Computed values

Within PBEsol, perovskite SrZrO3 with 1 N_O and 1 F_O substitutions in 8 formula units (lowest-energy configuration found, zero stress, space group P1, pseudocubic axes a ≤ b ≤ c, single-domain response at 0 K and constant strain) (remark: the same calculation in r2SCAN+rVV10 missed its lab check; the cell is polar, so this may be a frozen ferroelectric's response) is found to have a lowest principal static permittivity of 33.1, a middle principal static permittivity of 36.5 and a highest principal static permittivity of 37.1.
atomic H adsorbed on Rh(111) precovered with 1.9 (MeCp) per nm² (surface cell area 1.57 nm²) was studied in r2SCAN+rVV10//rev-vdW-DF2 (remark: the same calculation in rev-vdW-DF2 missed its lab check on clean surfaces; the slab's lower magnetic state isn't used), where its formation energy (against H2(g)) equals -0.60 eV.